DFT results

## YAgZrS4 (space group Imma), As substituting for S (next to 1 Ag, 2 Y and 1 Zr), 1 in 16
HSE06 results
theoretical HOMO-LUMO gap: 0.000 eV

## RhSbSe4 (space group C2/m, monoclinic), freestanding sheet, number of layers: 1
rVV10 results
theoretical Eg^dir: 0.710 eV

## SnInAg (space group F-43m, cubic)
r2SCAN results
atomic volume: 24.7 Å3/atom

## Ga3Al2N2As3 (space group Cm), neutral Ga vacancy (site 3 of 3), 40-atom cell
PBEsol results
theoretical HOMO-LUMO gap: 0.000 eV

## TiPd7 (space group I4/mmm), (100) surface, 5.8 Å film
HSE06 results
remark: doubtful: it includes the strain energy of another functional's geometry
surface energy per unit area: 1.72 J/m^2

## Ti4Ag3AuZn8 (space group I4/mmm)
MACE-MPA-0 (machine-learned potential) results
bulk modulus B0: 104 GPa

## Bi2CuTi4 (space group I4/mcm, tetragonal)
PET-MAD-S 1.6 (machine-learned potential) results
shear modulus (VRH average): 38.99 GPa
aggregate Young's modulus Y (VRH): 101.8 GPa
second-order elastic constant C11: 142.5 GPa
second-order elastic constant C12: 51.58 GPa
second-order elastic constant C13: 63.40 GPa
second-order elastic constant C33: 144.2 GPa

## EuAgSeF, (101) film, about 11 Å thick
PBEsol results
a-axis lattice constant: 4.062 angstrom
unit-cell parameter b: 9.973 angstrom
avg. NN distance rNN: 2.545 angstrom
thickness d from the bottommost to the topmost atom: 10.81 angstrom

## FeRhSe2 (space group P-4m2)
rev-vdW-DF2 results
N(E) within ~0.2 eV of EF: 0.440 states/eV per atom
mean Fermi speed: 4.018 10⁵ m/s

## MoK2O3S (space group C2/m, monoclinic), Mo_i^× center, cell size N_atoms = 28
HISS results
theoretical largest gap near EF: 1.871 eV
theoretical HOMO-LUMO gap: 0.697 eV
M_tot per cell: 2 Bohr magnetons
largest atomic spin magnetic moment: 1.349 Bohr magnetons

## Ag2HgSnSe4 (space group Pmn21), Au substituting for Hg, 1 in 4
PET-OMAD-S (machine-learned potential) results
substitution energy: 0.87 eV

## Zr6GeSb2 (space group P31m, trigonal), Va_Sb^× center, cell size N_atoms = 27
HISS results
N(E) within ~0.4 eV of EF: 0.434 states/eV per atom

## Mo10Zr10B2C13 (space group P-1, triclinic), near configuration
r2SCAN+D3(BJ)-ATM results
remark: doubtful: the cells may differ in a second way, such as a distortion that only some of them made, so their differences needn't come from the stated change
binding energy Eb of the defect pair (negative for attraction): -0.006 eV

## BiCaBS4 (space group C2/m, monoclinic), freestanding sheet, 2 layers thick
LDA results
hole effective mass (harmonic mean over directions): 0.519 m_0

## Al3GaInN5 (space group Cm, monoclinic), Si_Al center (site 2 of 3), substitution level 1/9
HSE06 results
theoretical largest gap near EF: 2.818 eV
theoretical HOMO-LUMO gap: 0.000 eV

## CoCrB (space group Fmmm, orthorhombic)
HSE12 results
N(E) within ~0.2 eV of EF: 0.227 states/eV per atom
spin polarisation in the vicinity of the Fermi level: -14.30 %
largest atomic spin magnetic moment: 1.922 Bohr magnetons

## BaAs3 (space group C2/m, monoclinic)
PET-OMat-S (machine-learned potential) results
shear modulus (VRH average): 17.34 GPa
aggregate Young's modulus Y (VRH): 44.50 GPa
Voigt-Reuss-Hill Poisson ratio ν_VRH: 0.283
aggregate compressional wave velocity VP: 3.336 km/s
polycrystalline shear wave velocity: 1.835 km/s
elastic Debye temperature θD: 197.8 K

## AlZr2C (space group R-3m, rhombohedral), (11-20) face, t_film = 4.9 Å
PBEsol results
surface energy per unit area: 2.30 J/m^2

## Sn7MgO8 (space group Amm2, orthorhombic), freestanding sheet, number of layers: 1
LDA results
remark: doubtful
ionization potential: 5.06 eV

## Sn2SiGe (space group P63mc)
SCAN results
theoretical band gap Eg: 0.00 eV

## Co3Si (space group Cmcm, orthorhombic), (001) face, t_film = 5.5 Å
r2SCAN results
magnetic moment per atom: 1.14 μB/atom

## InCuAgSc (space group F-43m, cubic), (110) face, t_film = 9.2 Å
r2SCAN results
N(E) within ~0.2 eV of EF: 0.529 states/eV per atom

## NiHfSi3 (space group Cmmm, orthorhombic)
PET-OMat-S (machine-learned potential) results
remark: without LO-TO splitting
maximum zone-center phonon frequency (no LO-TO splitting): 517 cm^-1

## AlIn2Sc3N6 (space group P2/m, monoclinic), Pb_In center, substitution level 1/4
PBEsol results
substitution energy: 2.24 eV

## HfFeRhIn (space group F-43m), neutral Rh vacancy, 32-atom cell, from the pure elements
PBEsol results
remark: doubtful
E_f: 2.32 eV

## SiO2 (space group Cmc21, orthorhombic), Va_O^× center (site 1 of 5), supercell of 24 atoms, under oxygen-rich conditions
r2SCAN results
E_f: 5.26 eV

## HfSc4Mg3 (space group P4/mmm, tetragonal)
r2SCAN+SOC results
N(E) within ~0.2 eV of EF: 0.936 states/eV per atom

## In2Al2Ga4Te3SeS4 (space group Cm, monoclinic)
rev-vdW-DF2 results
E_form: -0.55 eV atom⁻¹

## Mn2HfWO8 (space group Cmmm)
PBEsol results
remark: not the ground state
bulk modulus B0: 150 GPa

## SnVS4 (space group P2/c, monoclinic), S_Sn^× center, cell size N_atoms = 24
HSE06+D3(BJ) results
N(E) within ~0.4 eV of EF: 0.021 states/eV per atom
spin polarisation in the vicinity of the Fermi level: 71.80 %
M_tot per cell: 4 Bohr magnetons
largest atomic spin magnetic moment: 1.617 Bohr magnetons

## Ni3Pt2Co (space group P-3m1, trigonal)
r2SCAN results
E_form: -0.01 eV atom⁻¹

## CaSiN2 (space group I-42d, tetragonal)
HSE06 results
E_form: -1.29 eV atom⁻¹